Simulation summary

Task: estimate the r²SCAN result for Co4Al4GaGe [P-3m1] (1 + 1 superlattice).
Answer: electronic density of states near the Fermi level (within about 0.4 eV) 0.671 states/eV per atom

Task: estimate the GGA-PBEsol result for ordered PdAl0.5Ga0.5 [P4/mmm] (superlattice, 1/1 stacking).
Answer: electronic density of states near the Fermi level (within about 0.4 eV) 0.361 states/eV per atom, Hill shear modulus 39.35 GPa, Young's modulus (Voigt–Reuss–Hill average) 109.3 GPa, Voigt-Reuss-Hill Poisson ratio ν_VRH 0.389, polycrystalline longitudinal sound velocity 4.890 km s⁻¹ and aggregate shear-wave velocity VS 2.085 km s⁻¹

Task: estimate the GGA-PBEsol result for Mg4CoCu3 [P4/mmm].
Answer: electronic density of states near the Fermi level (within about 0.4 eV) 0.484 states/eV per atom, spin polarisation of the electronic states near the Fermi level -21.83 %, max. atomic spin moment ms 0.917 μB, magneto-crystalline anisotropy energy per atom (positive values indicate an easy axis) -0.001 meV atom⁻¹, MAE per unit volume (positive for easy-axis anisotropy) -0.014 MJ/m³ and orbital moment m_orb of the most strongly magnetic element 0.084 μB

Q: What does GGA-PBEsol give for LaCePt8 [P4/nmm] (superlattice, 2/2 stacking)?
A: The electronic density of states near the Fermi level (within about 0.4 eV) is 1.226 states/eV per atom, the Hill shear modulus is 27.33 GPa, the Young's modulus (Voigt–Reuss–Hill average) is 77.97 GPa, the Voigt-Reuss-Hill Poisson ratio ν_VRH is 0.427, the polycrystalline longitudinal sound velocity is 3.578 km s⁻¹ and the aggregate shear-wave velocity VS is 1.281 km s⁻¹.

Task: estimate the MS-PBEl result for Hf2Zr2CuZnGa2 [R-3m] (2 + 2 superlattice).
Answer: electronic density of states near the Fermi level (within about 0.4 eV) 0.636 states/eV per atom

Q: What does HSE06 give for rock-salt HgTe?
A: The electronic density of states near the Fermi level (within about 0.4 eV) is 0.448 states/eV per atom.

Q: What does SCAN give for AgAl [P21/m]?
A: The electronic density of states near the Fermi level (within about 0.4 eV) is 0.227 states/eV per atom.

Q: What does GGA-PBEsol give for W2Pt2AlCu [P4mm] (1 + 1 superlattice)?
A: The electronic density of states near the Fermi level (within about 0.4 eV) is 0.566 states/eV per atom.

Q: What does v2-sregTM give for LiCu3 [I4/mmm]?
A: The electronic density of states near the Fermi level (within about 0.4 eV) is 0.289 states/eV per atom.

Task: estimate the HSE06 result for Ti2PdIrSiGe [Pm] (superlattice, 1/1 stacking).
Answer: electronic density of states near the Fermi level (within about 0.4 eV) 0.460 states/eV per atom

Q: What does LDA give for CoNiGa2 [P4/mmm] (superlattice, 4/4 stacking)?
A: The electronic density of states near the Fermi level (within about 0.4 eV) is 0.548 states/eV per atom.

Q: What does HSE06 give for MgLa2C2 [I4/mmm]?
A: The electronic density of states near the Fermi level (within about 0.4 eV) is 0.374 states/eV per atom.

Q: What does GGA-PBEsol give for Ba2SnPbO6 [P4/mmm] (1 + 1 superlattice)?
A: The electronic density of states near the Fermi level (within about 0.4 eV) is 0.330 states/eV per atom, the Hill shear modulus is 79.82 GPa, the Young's modulus (Voigt–Reuss–Hill average) is 198.3 GPa, the Voigt-Reuss-Hill Poisson ratio ν_VRH is 0.242, the polycrystalline longitudinal sound velocity is 5.488 km s⁻¹ and the aggregate shear-wave velocity VS is 3.201 km s⁻¹.

Task: estimate the r2SCAN+D3(BJ) result for NbMoS4 [R-3m] (2 + 2 superlattice).
Answer: electronic density of states near the Fermi level (within about 0.4 eV) 0.478 states/eV per atom

Task: estimate the r²SCAN result for Sc4Ir2CoNi [R-3m] (1 + 1 superlattice).
Answer: electronic density of states near the Fermi level (within about 0.4 eV) 0.514 states/eV per atom, Hill shear modulus 50.55 GPa, Young's modulus (Voigt–Reuss–Hill average) 136.3 GPa, Voigt-Reuss-Hill Poisson ratio ν_VRH 0.348, polycrystalline longitudinal sound velocity 4.958 km s⁻¹ and aggregate shear-wave velocity VS 2.391 km s⁻¹

Q: What does r²SCAN give for Hf6MnInBi [P-6]?
A: The electronic density of states near the Fermi level (within about 0.4 eV) is 0.869 states/eV per atom.

Q: What does MS2 give for RuSiTe4 [P21/c] (1 + 1 superlattice)?
A: The electronic density of states near the Fermi level (within about 0.4 eV) is 0.390 states/eV per atom.

Task: estimate the HSE06 result for ordered Zr2Si0.5Ge0.5 [P4/mbm] (superlattice, 2/2 stacking).
Answer: electronic density of states near the Fermi level (within about 0.4 eV) 0.346 states/eV per atom

Task: estimate the BEEF-vdW result for ZnSiP2 [R3m].
Answer: electronic density of states near the Fermi level (within about 0.4 eV) 0.135 states/eV per atom

Q: What does LDA give for CrB-type VB [Cmcm]?
A: The electronic density of states near the Fermi level (within about 0.4 eV) is 0.331 states/eV per atom.

Q: What does r²SCAN give for HfFeZn2Ag2 [P-4m2] (superlattice, 2/2 stacking)?
A: The electronic density of states near the Fermi level (within about 0.4 eV) is 0.455 states/eV per atom, the spin polarisation of the electronic states near the Fermi level is -48.65 %, the Hill shear modulus is 50.79 GPa, the Young's modulus (Voigt–Reuss–Hill average) is 132.6 GPa, the max. atomic spin moment ms is 2.973 μB and the Voigt-Reuss-Hill Poisson ratio ν_VRH is 0.305.

Task: estimate the HSE06 result for Nb2Ta2Co6AgIr [R3m] (1 + 1 superlattice).
Answer: electronic density of states near the Fermi level (within about 0.4 eV) 0.561 states/eV per atom

Q: What does r2SCAN+D3(BJ)+SOC give for TaSi2 [Fddd]?
A: The electronic density of states near the Fermi level (within about 0.4 eV) is 0.258 states/eV per atom.

Q: What does r²SCAN give for Sc4SbAsS2 [R-3m] (superlattice, 2/2 stacking)?
A: The electronic density of states near the Fermi level (within about 0.4 eV) is 0.408 states/eV per atom.